Calculated properties

| Crystal | Symmetry | System | Functional | Remark | Result |
|---|---|---|---|---|---|
| TaW2S6 | Cm | - | HSE06+D3(BJ) | doubtful: it includes the strain energy of another functional's geometry | enthalpy of formation -1.09 eV per atom |
| PdAuIn2 | P4/mmm | Mn substituting for Pd, 1 in 8 | r2SCAN meta-GGA | - | lattice parameter a 3.417 Å; c-axis length 6.456 Å; ⟨d⟩ from the doped site to its 8 NNs 2.917 Å; change in average atomic volume 0.821 % |
| ordered Ba0.25Ca0.75Pd2 | P3m1 | Y substituting for Ca (next to 4 Ca and 12 Pd), substitution level 1/9 | GGA-PBEsol | - | N(E) within ~0.4 eV of EF 0.426 states/eV per atom |
| Mg7Pt2Au2 | Imm2 | - | HSE06 hybrid DFT | doubtful: it includes the strain energy of another functional's geometry | enthalpy of formation -0.65 eV per atom |
| Ti4NbN4 | I4/m | - | HSE06 hybrid DFT | - | calculated bandgap 0.00 eV |
| NaZr2VF11 | C2/m | Cl substituting for F (site 4 of 5), 1 in 22 | DFT-LDA | doubtful: it includes the strain energy of another functional's geometry | ΔE_sub 2.47 eV |
| Nb3WMo6 | P21/m | - | GGA-PBEsol | - | Debye temperature (elastic) 430.1 K |
| Pt3CuAl6(11-20) surface | P3m1 | thickness t = 8.4 Å | r2SCAN meta-GGA | - | work function Φ 4.78 eV |
| RbGaSbH | P3m1 | Si substituting for Sb, 1 in 9 | mTASK | - | calculated largest spacing between adjacent energy levels near the Fermi level 1.743 eV; calculated HOMO-LUMO gap 0.000 eV |
| CsRbMgSn | Amm2 | neutral Mg vacancy, 32-atom supercell, referenced to the pure elements | r2SCAN meta-GGA | - | E_f 1.45 eV |
| Ti2W2C3(001) surface | C2/m | thickness t = 15.4 Å | HISS | - | calculated bandgap 0.00 eV |
| W3ReS7Se | P3m1 | Te substituting for S (site 7 of 7), substitution level 1/21 | rVV10 | - | N(E) within ~0.4 eV of EF 0.227 states/eV per atom |